Simulation summary

MACE-MPA-0 (machine-learned potential) predicts that the (100) facet of UCu₂Si₂ (uranium copper silicide) (space group I4/mmm, No. 139) (3.9 Å slab) has a surface energy γ of 1.63 J/m^2. DFT-LDA gives the (110) surface of NpTe (space group Fm-3m) (12.9 Å film) a surface energy γ of 1.18 J/m^2. r²SCAN predicts that the (100) surface of SrPd2ZnAl (space group I-4m2) (6.3 Å film) has a surface energy γ of 1.03 J/m^2. PET-MAD-S 1.6 (machine-learned potential) gives the (110) facet of ordered LaP₀.₂Sb₀.₈ (space group I4/mmm, No. 139) (12.7 Å slab) a surface energy γ of 0.50 J/m^2. r²SCAN predicts that the (110) facet of La₄PdAg₃ intermetallic (space group P4/mmm, No. 123) (7.9 Å slab) has a surface energy γ of 0.83 J/m^2. GGA-PBEsol gives the (10-10) facet of PdNi₃ intermetallic (space group R-3m, No. 166) (5.2 Å slab) a surface energy γ of 2.24 J/m^2. GGA-PBEsol predicts that the (0001) facet of Eu (space group P6₃/mmc, No. 194) (12.2 Å slab) has a surface energy γ of 0.62 J/m^2. HSE predicts that the (100) surface of HfNb2N (space group P4/nmm) (4.9 Å film) (remark: doubtful: it includes the strain energy of another functional's geometry) has a surface energy γ of 2.43 J/m^2. SevenNet-l3i5 (machine-learned potential) gives the (001) facet of MnPt₃Cu intermetallic (space group Cmcm, No. 63) (3.9 Å slab) (remark: not the ground state) a surface energy γ of 1.67 J/m^2. r2SCAN+SOC predicts that the (100) facet of Hf₃NbCN₂ (space group I4mm, No. 107) (6.7 Å slab) (remark: doubtful: it includes the strain energy of another functional's geometry) has a surface energy γ of 1.70 J/m^2. HSE03 predicts that the (10-10) facet of FePt₅ intermetallic (space group P-62m, No. 189) (16.5 Å slab) (remark: doubtful: it includes the strain energy of another functional's geometry) has a surface energy γ of 2.09 J/m^2. r²SCAN gives the (10-10) facet of Ca₃AuIn₃Ge₂ (calcium gold indium germanide) (space group P-62m, No. 189) (6.3 Å slab) a surface energy γ of 0.94 J/m^2.